First-principles data

Q: What does DFT-PBE give for AlInO3 (space group R3c)?
A: The effective mass of electrons is 0.27 mₑ.